DFT results

r²SCAN predicts that PdB (I41/amd) (lattice parameters set to CoB values) has an elastic tensor component C33 of 1212 GPa, an elastic tensor component C44 of 208.3 GPa, a Poisson's ratio (Voigt–Reuss–Hill average) of 0.393, an aggregate compressional wave velocity VP of 9.176 km s⁻¹, a vt (polycrystal) of 3.853 km s⁻¹ and a Debye temperature from elastic constants of 658.7 K.
HSE12s predicts that Co5B2 (C2/c) (remark: doubtful: the cell isn't fully relaxed) has a volume of 10.5 Å³ per atom.
PBEsol predicts that In2MnZnF6 (Fm-3m) (-2% uniaxial strain along [110]) has a calculated density of 5.383 g/cm3, a mean nearest-neighbor separation of 2.219 Å, a distance from zinc to the closest atom in its first coordination shell of 2.041 Å, a first-shell Zn bond distance (max.) of 2.063 Å and a mean transverse strain ε_trans of 0.753 %.
HSE06 gives Y2Mn3NiSi4 (P-4m2) (remark: doubtful) a volume of 16.9 Å³ per atom.
r²SCAN gives Cd2Zn2SSe3 (R3m) a direction-averaged hole mass mh (harmonic mean) of 0.323 m_e.
r²SCAN predicts that WAu3 (Pmmn) (+1.5% uniaxial deformation along [010]) has a volume of 17.0 Å³ per atom.
r²SCAN gives MgSc2N (P63/mmc) (+1.5% (0001) biaxial strain) a strain perpendicular to the (0001) plane of -0.480 %.
B3PW91 predicts that CTe2 (P42/mnm) (at 2 GPa) has a calculated E_gap of 1.09 eV.
HSE06 predicts that InAl2GaP3Sb (Pm) has a calculated E_gap of 1.05 eV.
HSE12s predicts that Ca2BiI (R-3m) has a calculated E_gap of 1.58 eV.
PBEsol predicts that SrMnZnAs (P4/nmm) has a K0 of 57 GPa.
MS1 predicts that Fe2Ni3Ge (P-3m1) (remark: doubtful: it includes the strain energy of another functional's geometry) has an enthalpy of formation of -0.14 eV/atom.